Cl diffusion in fcc Rh (bulk) by RPBE (remark: the same calculation in r2SCAN missed its lab check) → diffusion barrier of the Cl_RhV_Rh pair 2.13 eV, migration barrier of the Cl interstitial or interstitialcy 1.23 eV